| Crystal | Case | Theory | Remark | Result |
|---|---|---|---|---|
| amorphous-phase Ga<sub>2</sub>O<sub>3</sub> | Ga atom (neighbours O at 1.88, 1.91 and 1.91 Å; nearest metal Ga at 3.00 Å; 3.88 Å from the defect) with the most spin in its sphere at an O vacancy holding one H (charge 0; as H on metal; the missing O was bonded to 3 Ga; nearest metals Ga at 1.9 Å, Ga at 2.1 Å, Ga at 2.1 Å, Ga at 3.1 Å and Ga at 3.6 Å) | HSE06 on r²SCAN geometries | a learned potential made the glass; this form is never the stable one in HSE06 | s-orbital spin population in the atom's PAW sphere 0.224 electrons; p contribution to the atom's net spin in its projector augmented-wave (PAW) sphere 0.095 electrons; l = 2 spin population in the atom's PAW augmentation sphere 0.007 electrons |
| amorphous In-Ga oxide (In:Ga = 1:1) | In atom (neighbours O at 2.11, 2.14, 2.19, 2.24, 2.27 and 2.40 Å; nearest metal Ga at 2.93 Å; 4.45 Å from the defect) at an O vacancy holding one H (charge 0; as H on metal; the missing O was bonded to 1 In and 2 Ga; nearest metals In at 2.1 Å, Ga at 2.1 Å, Ga at 2.2 Å, Ga at 3.1 Å and In at 3.4 Å) | LAK on r²SCAN geometries | a learned potential made the glass; this form is never the stable one in HSE06 | s-orbital spin population in the atom's PAW sphere 0.003 electrons; p contribution to the atom's net spin in its projector augmented-wave (PAW) sphere 0.002 electrons; l = 2 spin population in the atom's PAW augmentation sphere 0.000 electrons |
| amorphous-phase InGaZnO<sub>4</sub> | Zn atom (neighbours O at 1.97, 2.01, 2.16 and 2.18 Å; nearest metal Ga at 2.68 Å; 1.9 Å from the defect) at an O vacancy holding one H (charge 0; as H on metal; the missing O was bonded to 1 In, 1 Ga and 1 Zn; nearest metals Ga at 1.9 Å, Zn at 1.9 Å, In at 2.5 Å, Ga at 2.6 Å and In at 2.9 Å) | r²SCAN | a learned potential made the glass; it may ionize in a larger cell; this form is never the stable one in HSE06 | s-orbital spin population in the atom's PAW sphere 0.027 electrons; p contribution to the atom's net spin in its projector augmented-wave (PAW) sphere 0.033 electrons; l = 2 spin population in the atom's PAW augmentation sphere 0.016 electrons |
| amorphous In-Ga-Zn oxide (In:Ga:Zn = 2:3:1) | H atom (neighbours In at 1.97 Å (which has 3 O), In at 2.07 Å (5 O); nearest O at 2.40 and 2.69 Å) at an O vacancy with one H 2.3 Å away (charge 0; as H on metal; the missing O was bonded to 2 In and 1 Ga; the metals nearest to the vacant site are Ga at 1.7 Å, In at 1.8 Å, In at 2.5 Å, Ga at 2.9 Å and Zn at 3.1 Å) | HSE06 on r²SCAN geometries | a learned potential made the glass; this form is never the stable one in HSE06 | s-orbital spin population in the atom's PAW sphere 0.089 electrons |
| amorphous Ga-Zn oxide (Ga:Zn = 1:2) | O atom (neighbours Zn at 1.92 Å (which has 4 O), Zn at 1.97 Å (3 O), Zn at 1.99 Å (4 O), Zn at 2.01 Å (4 O); 3.24 Å from the defect) at an O vacancy holding one H (charge 0; as H on metal; the missing O was bonded to 1 Ga and 3 Zn; nearest metals Ga at 1.7 Å, Zn at 2.0 Å, Zn at 2.8 Å, Zn at 3.1 Å and Ga at 3.5 Å) | r²SCAN | a learned potential made the glass; the structure isn't a minimum in HSE06; it may ionize in a larger cell; this form is never the stable one in HSE06 | s-orbital spin population in the atom's PAW sphere 0.007 electrons; p contribution to the atom's net spin in its projector augmented-wave (PAW) sphere 0.022 electrons |
| amorphous InGaO_x (In/Ga = 1/5) | O atom (neighbours Ga at 1.85 Å (which has 4 O), Ga at 1.95 Å (5 O), In at 2.13 Å (3 O); 2.87 Å from the defect) at an O vacancy (charge +1; the missing O was bonded to 1 In and 2 Ga; nearest metals In at 2.1 Å, Ga at 2.2 Å, Ga at 2.4 Å, Ga at 2.8 Å and Ga at 2.8 Å) | LAK on r²SCAN geometries | a learned potential made the glass; this form is never the stable one in HSE06 | s-orbital spin population in the atom's PAW sphere 0.012 electrons; p contribution to the atom's net spin in its projector augmented-wave (PAW) sphere 0.071 electrons |
| amorphous Ga-Zn oxide (Ga:Zn = 5:1) | Ga atom (neighbours O at 1.88, 1.92, 2.00, 2.01 and 2.03 Å; nearest metal Ga at 2.85 Å; 4.36 Å from the defect) at an O vacancy with two H 2.3 and 2.4 Å away (charge +1; as H2; the missing O was bonded to 3 Ga; the metals nearest to the vacant site are Ga at 1.7 Å, Ga at 2.6 Å, Ga at 2.8 Å, Ga at 2.9 Å and Ga at 3.4 Å) | r²SCAN | a learned potential made the glass; this form is never the stable one in HSE06 | s-orbital spin population in the atom's PAW sphere 0.004 electrons; p contribution to the atom's net spin in its projector augmented-wave (PAW) sphere 0.003 electrons; l = 2 spin population in the atom's PAW augmentation sphere 0.001 electrons |
| a-InGaZnO (In:Ga:Zn = 1:3:6) | H atom (neighbours Ga at 1.55 Å (which has 3 O); nearest O at 2.40 and 2.58 Å) at an O vacancy holding one H (charge 0; as H on metal; the missing O was bonded to 2 Ga and 1 Zn; nearest metals Ga at 1.7 Å, Zn at 2.0 Å, Ga at 2.3 Å, Zn at 3.2 Å and Ga at 3.3 Å) | r²SCAN | a learned potential made the glass; this form is never the stable one in HSE06 | s-orbital spin population in the atom's PAW sphere 0.001 electrons |